DFT results

We ran HSE06 on a germanium-on-carbon substitution (GeC) (site 2 of 2) in Zr5C4N (C2/m) (1 out of 12) and found that its substitution energy is 2.88 eV.
When an antimony-on-scandium substitution (SbSc) (site 1 of 3) in Sc4InBiO (P2_1/m) (1 out of 16) is calculated with r2SCAN, the substitution energy is 1.37 eV.
We ran r2SCAN on Ti substituting for Ta in TaMn2Ga (P4/mmm) (1 in 8) (remark: doubtful) and found that its substitution energy is -0.74 eV.
We ran HSE06 on a silicon-on-oxygen substitution (SiO) (next to 1 Zr) in Ruddlesden-Popper Ba2ZrO4 (1 out of 20) (remark: doubtful: it includes the strain energy of another functional's geometry) and found that its substitution energy is 8.77 eV.
We ran HSE06 on a vanadium-on-zirconium substitution (13-fold site) in Zr3AgZn2 (P4/mmm) (1 out of 12) (remark: doubtful: the cells may be in different spin or electronic states, so their differences needn't come from the stated change) and found that its substitution energy is 0.41 eV.
When a bismuth-on-titanium substitution (BiTi) in Ti2NAs (P6_3/mmc) (1 out of 16) is calculated with vdW-DF-cx (remark: doubtful: it includes the strain energy of another functional's geometry), the substitution energy is 7.04 eV.
When a mercury-on-sodium substitution (HgNa) in Cs2NaLi3As2 (Pm) (1 out of 4) is calculated with r2SCAN, the substitution energy is 0.73 eV.
We ran AM05 on Cd substituting for Ag in LiAgAl2Se4 (I-42m) (1 in 5) (remark: doubtful: it includes the strain energy of another functional's geometry) and found that its substitution energy is 0.75 eV.